Task: estimate the LAK with a full core hole on r²SCAN geometries result for an O atom (neighbours Ga at 1.87 Å (which has 4 O), Zn at 2.08 Å (4 O), In at 2.18 Å (6 O), In at 2.40 Å (6 O); 2.6 Å from the defect) at an O vacancy (charge +2; the missing O was bonded to 1 In and 2 Ga; nearest metals In at 2.4 Å, Ga at 2.4 Å, Zn at 2.7 Å, Zn at 2.8 Å and Zn at 3.0 Å) in a-InGaZnO (In:Ga:Zn = 1:2:1) (convolved with a 1 eV broadening function, energies calibrated on the observed peak of ZnO) (remark: not checked against measurements; a learned potential made the glass).
Answer: peak cross-section of the O K-edge absorption (1st of 2 peaks) 1.18 Mb and peak cross-section of the O K-edge absorption (2nd of 2 peaks) 0.88 Mb

Q: What does r²SCAN with a full core hole give for an O atom (neighbours Ga at 1.80 Å (which has 4 O), Ga at 1.86 Å (4 O), Zn at 2.05 Å (5 O); 3.01 Å from the defect) at an O vacancy (charge 0; the missing O was bonded to 1 In and 2 Ga; nearest metals Ga at 1.8 Å, In at 1.8 Å, Ga at 2.8 Å, Ga at 3.3 Å and Zn at 3.3 Å) in amorphous In-Ga-Zn oxide (In:Ga:Zn = 1:3:2) (1 eV broadening, energy scale calibrated to ZnO's measured peak) (remark: not checked against measurements; a learned potential made the glass)?
A: The peak cross-section of the O K-edge absorption (1st of 4 peaks) is 0.92 Mb, the peak cross-section of the O K-edge absorption (2nd of 4 peaks) is 0.68 Mb, the peak cross-section of the O K-edge absorption (3rd of 4 peaks) is 0.82 Mb and the peak cross-section of the O K-edge absorption (4th of 4 peaks) is 0.47 Mb.

Q: What does LAK with a full core hole on r²SCAN geometries give for an O atom (of a hydroxyl; neighbours In at 2.09 Å (which has 5 O), In at 2.19 Å (6 O); H at 0.985 Å; 0.98 Å from the defect) at interstitial H (charge +1; as a hydroxyl; nearest metals In at 2.5 Å, In at 2.7 Å, In at 2.7 Å, In at 2.9 Å and Ga at 2.9 Å) in a-InGaZnO (In:Ga:Zn = 3:2:1) (convolved with a 1 eV broadening function, energies calibrated on the observed peak of ZnO) (remark: not checked against measurements; a learned potential made the glass)?
A: The peak cross-section of the O K-edge absorption (1st of 3 peaks) is 1.03 Mb, the peak cross-section of the O K-edge absorption (2nd of 3 peaks) is 1.32 Mb and the peak cross-section of the O K-edge absorption (3rd of 3 peaks) is 0.33 Mb.

Task: estimate the r²SCAN with a full core hole result for an O atom (neighbours Ga at 1.85 Å (which has 4 O), Ga at 1.89 Å (4 O), Zn at 2.03 Å (4 O); 2.53 Å from the defect) at an O vacancy (charge +2; the missing O was bonded to 1 In, 1 Ga and 1 Zn; nearest metals Zn at 2.4 Å, In at 2.5 Å, Ga at 2.7 Å, Zn at 3.0 Å and In at 3.2 Å) in low-density non-crystalline InGaZnO4 (mass density 5.53 g/cm³) (convolved with a 1 eV broadening function, energies calibrated on the observed peak of ZnO) (remark: not checked against measurements; a learned potential made the glass).
Answer: peak cross-section of the O K-edge absorption (the only peak) 1.63 Mb

Task: estimate the r²SCAN with a full core hole result for an O atom (neighbours Ga at 1.87 Å (which has 4 O), In at 2.09 Å (5 O), In at 2.16 Å (5 O)) in amorphous In-Ga-Zn oxide (In:Ga:Zn = 3:1:1) (defect-free, quenched sample 6, 1 eV broadening, energy scale calibrated to ZnO's measured peak) (remark: not checked against measurements; a learned potential made the glass).
Answer: peak cross-section of the O K-edge absorption (1st of 4 peaks) 1.05 Mb, peak cross-section of the O K-edge absorption (2nd of 4 peaks) 0.93 Mb, peak cross-section of the O K-edge absorption (3rd of 4 peaks) 0.48 Mb and peak cross-section of the O K-edge absorption (4th of 4 peaks) 0.44 Mb

Q: What does r²SCAN with half a core hole give for an O atom (of a hydroxyl; neighbours Zn at 1.98 Å (which has 4 O), Zn at 2.07 Å (5 O), Zn at 2.40 Å (5 O); H at 0.977 Å; 0.98 Å from the defect) at interstitial H (charge +1; as a hydroxyl; nearest metals Zn at 2.4 Å, Zn at 2.5 Å, Zn at 2.6 Å, Zn at 2.8 Å and Zn at 2.8 Å) in amorphous Ga-Zn-O with Ga:Zn = 1:5 (convolved with a 1 eV broadening function, energies calibrated on the observed peak of ZnO) (remark: not checked against measurements; a learned potential made the glass)?
A: The peak cross-section of the O K-edge absorption (1st of 5 peaks) is 1.02 Mb, the peak cross-section of the O K-edge absorption (2nd of 5 peaks) is 1.06 Mb, the peak cross-section of the O K-edge absorption (3rd of 5 peaks) is 0.87 Mb, the peak cross-section of the O K-edge absorption (4th of 5 peaks) is 0.78 Mb and the peak cross-section of the O K-edge absorption (5th of 5 peaks) is 0.59 Mb.

Task: estimate the r²SCAN with half a core hole result for an O atom (neighbours Ga at 1.84 Å (which has 4 O), Ga at 1.84 Å (4 O), In at 2.14 Å (7 O)) in amorphous In-Ga oxide (In:Ga = 1:2) (defect-free, quenched sample 3, 1 eV broadening, energy scale calibrated to ZnO's measured peak) (remark: not checked against measurements; a learned potential made the glass).
Answer: peak cross-section of the O K-edge absorption (1st of 2 peaks) 0.89 Mb and peak cross-section of the O K-edge absorption (2nd of 2 peaks) 1.27 Mb

Q: What does r²SCAN with half a core hole give for an O atom (of a hydroxyl; neighbours In at 2.16 Å (which has 6 O), In at 2.45 Å (6 O); H at 0.970 Å; 0.97 Å from the defect) at interstitial H (charge +1; as a hydroxyl; nearest metals In at 2.5 Å, In at 2.7 Å, Ga at 3.0 Å, In at 3.2 Å and In at 3.3 Å) in a-InGaZnO (In:Ga:Zn = 1:4:1) (convolved with a 1 eV broadening function, energies calibrated on the observed peak of ZnO) (remark: not checked against measurements; a learned potential made the glass)?
A: The peak cross-section of the O K-edge absorption (1st of 4 peaks) is 1.05 Mb, the peak cross-section of the O K-edge absorption (2nd of 4 peaks) is 1.04 Mb, the peak cross-section of the O K-edge absorption (3rd of 4 peaks) is 1.06 Mb and the peak cross-section of the O K-edge absorption (4th of 4 peaks) is 0.57 Mb.

Task: estimate the r²SCAN with a full core hole result for an O atom (neighbours Zn at 1.97 Å (which has 4 O), In at 2.14 Å (5 O), Zn at 2.20 Å (4 O), In at 2.29 Å (6 O)) in a-InGaZnO (In:Ga:Zn = 2:1:3) (sample 4, generated by quenching, no defect introduced, smeared by 1 eV, energy axis anchored to the peak position measured for ZnO) (remark: not checked against measurements; a learned potential made the glass).
Answer: peak cross-section of the O K-edge absorption (1st of 3 peaks) 0.74 Mb, peak cross-section of the O K-edge absorption (2nd of 3 peaks) 0.74 Mb and peak cross-section of the O K-edge absorption (3rd of 3 peaks) 0.91 Mb

Q: What does r²SCAN with half a core hole give for an O atom (neighbours Zn at 1.98 Å (which has 4 O), In at 2.16 Å (6 O), In at 2.19 Å (6 O), In at 2.30 Å (6 O)) in amorphous In-Zn-O with In:Zn = 2:1 (sample 6, generated by quenching, no defect introduced, smeared by 1 eV, energy axis anchored to the peak position measured for ZnO) (remark: not checked against measurements; a learned potential made the glass)?
A: The peak cross-section of the O K-edge absorption (1st of 3 peaks) is 1.23 Mb, the peak cross-section of the O K-edge absorption (2nd of 3 peaks) is 0.81 Mb and the peak cross-section of the O K-edge absorption (3rd of 3 peaks) is 0.96 Mb.

Q: What does r²SCAN with half a core hole give for an O atom (of a hydroxyl; neighbours Ga at 1.85 Å (which has 4 O), Ga at 1.87 Å (4 O); H at 1.053 Å; 1.05 Å from the defect) at interstitial H (charge +1; as a hydroxyl; nearest metals Ga at 2.2 Å, Ga at 2.4 Å, Ga at 2.6 Å, Ga at 3.1 Å and Zn at 3.3 Å) in amorphous Ga-Zn-O with Ga:Zn = 2:1 (convolved with a 1 eV broadening function, energies calibrated on the observed peak of ZnO) (remark: not checked against measurements; a learned potential made the glass)?
A: The peak cross-section of the O K-edge absorption (1st of 3 peaks) is 0.96 Mb, the peak cross-section of the O K-edge absorption (2nd of 3 peaks) is 1.41 Mb and the peak cross-section of the O K-edge absorption (3rd of 3 peaks) is 1.26 Mb.

Task: estimate the r²SCAN with a full core hole result for an O atom (neighbours Zn at 1.90 Å (which has 4 O), Ga at 1.97 Å (5 O), Zn at 2.02 Å (4 O), Zn at 2.24 Å (4 O)) in amorphous Ga-Zn oxide (Ga:Zn = 1:2) (defect-free, quenched sample 2, 1 eV broadening, energy scale calibrated to ZnO's measured peak) (remark: not checked against measurements; a learned potential made the glass).
Answer: peak cross-section of the O K-edge absorption (1st of 4 peaks) 1.24 Mb, peak cross-section of the O K-edge absorption (2nd of 4 peaks) 0.73 Mb, peak cross-section of the O K-edge absorption (3rd of 4 peaks) 0.49 Mb and peak cross-section of the O K-edge absorption (4th of 4 peaks) 0.41 Mb

Q: What does r²SCAN with a full core hole give for an O atom (neighbours Zn at 1.91 Å (which has 4 O), In at 2.00 Å (4 O), In at 2.02 Å (5 O)) in a-InGaZnO (In:Ga:Zn = 5:1:3) (sample 5, generated by quenching, no defect introduced, smeared by 1 eV, energy axis anchored to the peak position measured for ZnO) (remark: not checked against measurements; a learned potential made the glass)?
A: The peak cross-section of the O K-edge absorption (1st of 3 peaks) is 0.65 Mb, the peak cross-section of the O K-edge absorption (2nd of 3 peaks) is 1.03 Mb and the peak cross-section of the O K-edge absorption (3rd of 3 peaks) is 0.42 Mb.

Task: estimate the r²SCAN with a full core hole result for an O atom (of a hydroxyl; neighbours In at 2.06 Å (which has 6 O), In at 2.42 Å (5 O); H at 0.983 Å; 0.98 Å from the defect) at interstitial H (charge +1; as a hydroxyl; nearest metals Ga at 2.4 Å, In at 2.6 Å, Zn at 2.9 Å, In at 3.1 Å and In at 3.2 Å) in a-InGaZnO (In:Ga:Zn = 5:1:6) (convolved with a 1 eV broadening function, energies calibrated on the observed peak of ZnO) (remark: not checked against measurements; a learned potential made the glass).
Answer: peak cross-section of the O K-edge absorption (1st of 3 peaks) 0.64 Mb, peak cross-section of the O K-edge absorption (2nd of 3 peaks) 1.12 Mb and peak cross-section of the O K-edge absorption (3rd of 3 peaks) 0.32 Mb

Q: What does r²SCAN with half a core hole give for an O atom (neighbours Ga at 1.84 Å (which has 4 O), Ga at 1.85 Å (5 O), In at 2.24 Å (5 O)) in amorphous In-Ga-O with In:Ga = 1:5 (sample 3, generated by quenching, no defect introduced, smeared by 1 eV, energy axis anchored to the peak position measured for ZnO) (remark: not checked against measurements; a learned potential made the glass)?
A: The peak cross-section of the O K-edge absorption (1st of 4 peaks) is 1.24 Mb, the peak cross-section of the O K-edge absorption (2nd of 4 peaks) is 1.00 Mb, the peak cross-section of the O K-edge absorption (3rd of 4 peaks) is 0.76 Mb and the peak cross-section of the O K-edge absorption (4th of 4 peaks) is 0.51 Mb.

Q: What does LAK with a full core hole on r²SCAN geometries give for an O atom (neighbours In at 2.15 Å (which has 5 O), In at 2.23 Å (5 O), In at 2.27 Å (6 O), In at 2.27 Å (6 O)) in a-InGaZnO (In:Ga:Zn = 2:1:1) (sample 7, generated by quenching, no defect introduced, smeared by 1 eV, energy axis anchored to the peak position measured for ZnO) (remark: not checked against measurements; a learned potential made the glass)?
A: The peak cross-section of the O K-edge absorption (1st of 4 peaks) is 1.06 Mb, the peak cross-section of the O K-edge absorption (2nd of 4 peaks) is 0.75 Mb, the peak cross-section of the O K-edge absorption (3rd of 4 peaks) is 0.66 Mb and the peak cross-section of the O K-edge absorption (4th of 4 peaks) is 0.40 Mb.